DFT results

Compound & System & Method & Remark & Initial-state ΔBE(O 1s) vs. the O mean in the defect-free film [eV] & Defect-induced initial-state shift in the O 1s binding energy of the same atom [eV] \\
\hline
amorphous InGaZnO₄ & O atom (bonded to 3 In and 1 Zn; 2.82 Å from the defect) at an O vacancy holding one H (charge -1; as H on metal; the missing O was bonded to 1 In and 2 Zn; nearest metals Zn at 1.9 Å, In at 2.2 Å, Zn at 2.4 Å, Ga at 3.0 Å and Zn at 3.5 Å) & r2SCAN & not checked against measurements; a learned potential made the glass; metals trap two of the electrons, and in HSE06 such forms are almost never as stable as charge +1; without the cell's charged background, about 0.2 eV higher per unit of positive charge; with the core hole its sign may differ & 0.09 & 0.41 \\
amorphous In-Zn oxide (In:Zn = 5:1) & O atom (bonded to 2 In and 2 Zn; 3.30 Å from the defect) at an O vacancy holding one H (charge +1; as H on metal; the missing O was bonded to 4 In and 1 Zn; nearest metals Zn at 1.9 Å, In at 2.4 Å, In at 2.6 Å, In at 2.8 Å and In at 2.8 Å) & r2SCAN & not checked against measurements; a learned potential made the glass; without the cell's charged background, about 0.2 eV higher per unit of positive charge; with the core hole its sign may differ & -0.07 & 0.00 \\
amorphous In₂O₃ & O atom (bonded to 3 In; 3.48 Å from the defect) at interstitial H (charge +1; as a hydroxyl; nearest metals In at 2.7 Å, In at 2.7 Å, In at 2.8 Å, In at 3.1 Å and In at 3.3 Å) & r2SCAN & not checked against measurements; a learned potential made the glass; includes a lasting rearrangement of the glass; without the cell's charged background, about 0.2 eV higher per unit of positive charge; with the core hole its sign may differ & -0.31 & -0.30 \\
amorphous mixed oxide of indium, gallium and zinc in the atomic proportions 4:1:1 & O atom (bonded to 2 In and 2 Zn; 2.97 Å from the defect) at an O vacancy (charge +2; the missing O was bonded to 3 In and 1 Ga; nearest metals Ga at 2.1 Å, In at 2.5 Å, In at 2.5 Å, In at 2.6 Å and Zn at 2.8 Å) & r2SCAN & not checked against measurements; a learned potential made the glass; without the cell's charged background, about 0.2 eV higher per unit of positive charge; with the core hole its sign may differ & 0.29 & 0.32 \\
amorphous mixed oxide of indium, gallium and zinc in the atomic proportions 1:3:2 & O atom (bonded to 3 Ga and 1 Zn; to 2 Ga and 1 Zn without the defect; 1.85 Å from the defect) at an O vacancy (charge +2; the missing O was bonded to 3 Ga; nearest metals Ga at 1.9 Å, Ga at 1.9 Å, Ga at 2.4 Å, Zn at 2.7 Å and Zn at 3.1 Å) & r2SCAN & not checked against measurements; a learned potential made the glass; without the cell's charged background, about 0.2 eV higher per unit of positive charge; with the core hole its sign may differ & 1.76 & 1.60 \\
amorphous mixed oxide of indium, gallium and zinc in the atomic proportions 4:2:3 & O atom (bonded to 3 In and 1 Zn; 2.88 Å from the defect) at an O vacancy holding one H (charge +1; as H on metal; the missing O was bonded to 2 In and 2 Ga; nearest metals Ga at 1.8 Å, Ga at 2.1 Å, In at 2.5 Å, In at 2.5 Å and Zn at 3.2 Å) & r2SCAN & not checked against measurements; a learned potential made the glass; without the cell's charged background, about 0.2 eV higher per unit of positive charge; with the core hole its sign may differ & 0.32 & 0.40 \\
amorphous In-Ga-Zn oxide (In:Ga:Zn = 3:1:2) & O atom (bonded to 4 In; 2.58 Å from the defect) at an O vacancy (charge +2; the missing O was bonded to 4 In; nearest metals In at 2.0 Å, In at 2.3 Å, In at 2.4 Å, In at 2.4 Å and Ga at 3.3 Å) & r2SCAN & not checked against measurements; a learned potential made the glass; includes a lasting rearrangement of the glass; without the cell's charged background, about 0.2 eV higher per unit of positive charge; with the core hole its sign may differ & 0.51 & -0.07 \\
amorphous mixed oxide of indium, gallium and zinc in the atomic proportions 1:1:2 & O atom (bonded to 2 In and 1 Zn; 2.58 Å from the defect) at an O vacancy holding two H (charge 0; as two H on metals; the missing O was bonded to 2 In and 2 Zn; nearest metals Zn at 1.8 Å, In at 2.2 Å, In at 2.4 Å, Zn at 3.0 Å and Ga at 3.4 Å) & r2SCAN & not checked against measurements; a learned potential made the glass; with the core hole its sign may differ & -0.80 & -0.18 \\